Computed values

1. Zr3Mn2In3 (P-62m): r2SCAN meta-GGA nearest neighbours (Zr–Mn) 2.81 Å, nearest neighbours (Mn–In) 2.89 Å
2. Pu2SrK3O9 (No. 8): r2SCAN+U nearest neighbours (Pu–O) 1.91 Å, nearest neighbours (Sr–O) 2.39 Å, nearest neighbours (K–O) 2.79 Å
3. AlNaSi3O8 (No. 7): r2SCAN meta-GGA nearest neighbours (Si–O) 1.58 Å, nearest neighbours (Al–O) 1.73 Å, nearest neighbours (Na–O) 2.32 Å
4. BeAg2SiO4 (No. 29): r2SCAN meta-GGA nearest neighbours (Be–O) 1.62 Å, nearest neighbours (Si–O) 1.63 Å, nearest neighbours (Ag–O) 2.35 Å
5. Cu3Rh2Ni4 (No. 12): r2SCAN meta-GGA nearest neighbours (Ni–Cu) 2.47 Å, nearest neighbours (Ni–Ni) 2.47 Å, nearest neighbours (Ni–Rh) 2.52 Å, nearest neighbours (Rh–Cu) 2.53 Å
6. PtNi5Co6 (No. 71): r2SCAN meta-GGA nearest neighbours (Co–Co) 2.42 Å, nearest neighbours (Co–Ni) 2.43 Å, nearest neighbours (Ni–Ni) 2.43 Å, nearest neighbours (Ni–Pt) 2.52 Å
7. Pd3Sc2Ca (No. 123): r2SCAN meta-GGA nearest neighbours (Sc–Pd) 2.77 Å, nearest neighbours (Ca–Pd) 3.14 Å
8. Zr5Mg2O12 (No. 2): r2SCAN meta-GGA nearest neighbours (Zr–O) 2.01 Å, nearest neighbours (Mg–O) 2.04 Å
9. ordered Sr0.8Ca0.2Au (No. 123): r2SCAN meta-GGA nearest neighbours (Ca–Au) 3.12 Å, nearest neighbours (Sr–Au) 3.28 Å
10. NpLiNaSe3 (No. 11): r2SCAN+rVV10 nearest neighbours (Li–Se) 2.68 Å, nearest neighbours (Np–Se) 2.70 Å, nearest neighbours (Na–Se) 2.90 Å
11. InAg2PdBa (No. 44): r2SCAN meta-GGA nearest neighbours (Pd–In) 2.72 Å, nearest neighbours (Pd–Ag) 2.74 Å, nearest neighbours (Ba–Pd) 3.46 Å
12. YNi2B2 (C2/c): r2SCAN meta-GGA nearest neighbours (B–B) 1.76 Å, nearest neighbours (Ni–B) 2.01 Å, nearest neighbours (Y–B) 2.69 Å